When a single W adatom on two layers of pseudomorphic Zn on Cu(100) is calculated with r²SCAN+rVV10 (remark: a lower site may have been missed; probably depends on the cell's size; functionals disagree on its spin; the added element's arrangement is assumed), the shortest interatomic distance to Zn at the top of the lowest hopping barrier is 2.36 Å, the z$_{TS}$ − z$_{top}$(clean) for the lowest-barrier hop is 1.54 Å, the Bader charge at the saddle point for the most favorable hop is 0.10 e and the abs(m$_{s}$) of the adatom from Hirshfeld partitioning, saddle point of the lowest-barrier hop is 2.36 μ_B.

We ran r²SCAN+rVV10 on a single W adatom at an A step (with a square microfacet) of Zn(0001) (remark: the adatom is metastable, as it's lower once it enters or rearranges the surface; the adatom is partly embedded, or the surface buckles under it; probably depends on the cell's size) and found that its minimum Zn distance at the step's foot is 2.42 Å, its Bader charge at the foot of the step is 0.15 e and its absolute Hirshfeld spin moment at the foot of the step is 0.00 μ_B.